First-principles data

When Pd$_7$Sn [Fm$\bar{3}$m] is calculated with r²SCAN, the formation energy is -0.26 eV/atom.

We ran r2SCAN+U on TlCeBr$_4$ [C2/c] and found that its m$_e$*[001] is 27 m₀.

We ran r2SCAN+U+rVV10 on Fe(OH)Br [C2/m] and found that its avg. Bader charge (Fe) is 1.40 e, its avg. Bader charge (O) is -1.31 e, its avg. Bader charge (H) is 0.59 e and its avg. Bader charge (Br) is -0.68 e.

When TlFeTiS3 [P-1] is calculated with HSE06, the calculated energy band gap is 1.12 eV.

We ran r2SCAN shifted to the HSE06 gap on Sr$_4$O(SeO$_3$)Se$_2$ [Pm] and found that its static refractive index n(0) is 2.07, its optical permittivity ε$_{opt}$ is 4.28, its 589 nm refractive index is 2.16, its double refraction at long wavelengths is 0.084, its Δn at 589 nm is 0.104 and its Abbe number is 16.

When C$_9$H$_{12}$O$_5$ [P2$_1$] is calculated with HSE06, the calculated energy band gap is 6.33 eV.

We ran r2SCAN+rVV10 on Cs2Pd2UTe4 [C2/m, no. 12] and found that its formation energy is -0.92 eV/atom.

When Ag3NpI2Br6 [C2/m] is calculated with r2SCAN+U, the normalized first moment of the occupied I 5p projected density of states about E$_F$ is -1.74 eV, the n(Br 4p) per atom summed over filled states is 5.3 and the normalized first moment of the occupied Br 4p projected density of states about E$_F$ is -2.48 eV.

We ran r²SCAN on NiIr$_3$Zn$_4$ [I4/mmm] and found that its width of the photon-energy range with hyperbolic dispersion is 0.00 eV and its average imaginary part of the interband relative permittivity (800–2500 nm) is 25.

We ran r²SCAN on BaLa$_2$F$_8$ [C2/m] and found that its main component V$_{zz}$ of the EFG tensor at Ba is -27.6 ×10²¹ V/m², its η of the EFG at Ba is 0.15, its Ba NQCC (absolute value) is 157 MHz, its frequency of the uppermost Ba NQR line is 78.9 MHz, its main component V$_{zz}$ of the EFG tensor at La is -7.40 ×10²¹ V/m² and its η of the EFG at La is 0.03.

When RbZn$_2$MnCl$_8$ [P$\bar{1}$] is calculated with r2SCAN+U+rVV10, the mean Bader basin volume V$_{Bader}$ of Rb is 28.7 Å³, the mean Bader basin volume V$_{Bader}$ of Zn is 12.4 Å³, the mean Bader basin volume V$_{Bader}$ of Mn is 9.6 Å³ and the mean Bader basin volume V$_{Bader}$ of Cl is 28.6 Å³.

We ran r²SCAN on Ba$_3$Ir$_4$Ge$_4$ [I$\bar{4}$3m] and found that its CIE 1976 lightness is 71, its CIELAB red-green coordinate a* is 1, its CIE b* is 3 and its chroma C* is 3.